4H-silicon carbide (#186), carbon–silicon divacancy (V_C–V_Si), 4H polytype, charge 0, spin 1, on the hexagonal site of Si and the quasi-cubic site of C, about Cs symmetry, nucleus: C with 3 Si at 1.83 Å, with the most spin, mean of 3 alike by PBEsol on HSE06 geometries (remark: the ground state is unsure) => A_iso(¹³C) 54.9 MHz, axial component b of the carbon-13 hyperfine tensor (A∥ = a + 2b) 20.0 MHz, site spin magnetisation (Voronoi-cell integration) 0.476 electrons